DFT results

With the study of a defect in HSE06 (with r2SCAN+rVV10's lattice and size correction), we obtain for F incorporated on the O sublattice in V2O5 in Pnma a defect's donor level by HSE06, below the conduction-band bottom of 1.37 eV and a defect's deepest level by HSE06, from the nearer band edge of 1.37 eV.
With r2SCAN+rVV10, we obtain for Sr3Si2As4 in C2/c a density of 4.27 g/cm³, an energy above competing phases of -55 meV/atom and a cohesive energy of 4.08 eV/atom.
Calculations on kusachiite (Bi2CuO4) with r2SCAN yield a magnetic moment of 0.00 μB per atom.
With r2SCAN+U, we obtain for Ni2CrO2(BO3) in Pbam a volume of 9.3 Å³ per atom.
With r2SCAN, we obtain for TaN in Fm-3m (spin-unpolarized) a density of 15.08 g/cm³, a cohesive energy of 7.37 eV/atom and a states at Fermi level of 0.276 per eV per atom. As measured, TaN (hexagonal, P-62m) has a cohesive energy of 7.8 eV per atom (atomization enthalpy at 298 K, thermochemical cycle). As measured, TaN (phase not stated) has a density of 14.1 g/cm³ (X-ray density).
Calculations on ordered TbGe0.25Si0.75 (111) in Pmm2 with r2SCAN yield a surface energy of 1.15 J/m².
Calculations on Li2Ta3N5 in C2/m with PBEsol yield a bulk modulus of 251 GPa.
Calculations on Zr3Cu4Si2 (11-21) in P-62m with r2SCAN (remark: on the Cu side of (11−21), next to Cu and Zr) yield an energy of H2's fragments side by side in r2SCAN of -1.58 eV.
Calculations on CdBe4Te5 in I-4m2 with r2SCAN yield a density of 5.25 g/cm³, an energy above competing phases of 37 meV/atom and a cohesive energy of 3.21 eV/atom.
With HSE06, we obtain for Mg2BN2Br in C2/c a calculated band gap of 4.64 eV.
Calculations on LaTa7O19 in P-6c2 with the study of doping limits (r2SCAN, against HSE06's band edges) yield a n-type doping limit below the conduction-band bottom of -0.07 eV.
Calculations on GaNbO3 in R-3 with r2SCAN+rVV10 yield a volume of 15.7 Å³ per atom.
With r2SCAN, we obtain for MgIn2GeN4 (110) in Pc (remark: may be polar) a surface energy of 1.64 J/m².
With r2SCAN+rVV10, we obtain for ordered Sc0.25In0.75N in Cm a bulk modulus of 146 GPa.
Calculations on Ti2Ag in I4/mmm with PBEsol yield a shear modulus of 46 GPa and a Young's modulus of 124 GPa.
With r2SCAN, we obtain for InZr3N2 in P63/mmc an elongation of the equilibrium shape of 1.2, a flatness of the equilibrium shape of 1, a share of the equilibrium shape on its main form of face of 48.6 %, a mean surface energy of the equilibrium shape of 1.66 J/m², a formation energy of a 5 nm particle of -1.236 eV per atom and a sphericity of the equilibrium shape of 0.94.
Calculations on Cu3Nb2O8 (01-1) in P-1 with r2SCAN yield a surface energy of 0.77 J/m².
Calculations on Hg2Cd2ZnTe5 in I-4m2 with HSE06+D3 yield a calculated band gap of 0.98 eV.
Calculations on Zr4WMo7O32 (110) in P1 with r2SCAN yield a surface energy of 0.66 J/m².
With r2SCAN, we obtain for PbZrO4 in P21212 a density of 7.85 g/cm³ and a cohesive energy of 5.63 eV/atom.
Calculations on ZrFe2Si2 (001) in I4/mmm with r2SCAN yield an adsorption energy of whole H2 in r2SCAN of -0.32 eV.
With r2SCAN, we obtain for Ba8In8O19 in Cm a shear modulus of 42 GPa and a Young's modulus of 109 GPa.
With r2SCAN+U, we obtain for MnVO4 in Cmcm a calculated band gap of 0.42 eV.
With r2SCAN+rVV10, we obtain for orthorhombic perovskite CsSrCl3 a shear modulus of 8 GPa and a Young's modulus of 23 GPa.
Calculations on FeCrO3 in R-3 with r2SCAN+U yield a largest atomic moment of 3.90 μB, a magnetisation of 0.47 T and a lead of parallel spins over the best other order of -143 meV per magnetic atom.
With RPA, on RPBE's structures, we obtain for Ti6GaGe (0001) in P-6m2 (sites: 1) an adsorption energy of F in the RPA of -2.84 eV.
With the study of a defect (r2SCAN, against HSE06's band edges), we obtain for Mn incorporated on the Ta sublattice in weberite-type La3TaO7 a defect's formation energy in mid-gap, under the growth that favours it of -0.34 eV.
With r2SCAN, we obtain for La2Ni2Au (010) in Cmmm an adsorption energy of F by r2SCAN of -2.044 eV.
With HSE06, we obtain for Ba3MgNb2O9 in P-3m1 a calculated band gap of 4.28 eV.
Calculations on Al2Mo3O12 in Pbcn with HSE06 yield a volume of 15.4 Å³ per atom.
Calculations on LiBaGe2 in Pnma with r2SCAN+rVV10 yield a density of 4.75 g/cm³, an energy above competing phases of -29 meV/atom, a cohesive energy of 3.62 eV/atom and a states at Fermi level of 0.22 per eV per atom.
With derived from the study of a defect (r2SCAN, against HSE06's band edges), and from the study of self-trapping (r2SCAN, with the carrier's self-interaction removed), we obtain for a H interstitial in minium (Pb3O4) a cost of replacing a hole by a proton of -1.11 eV.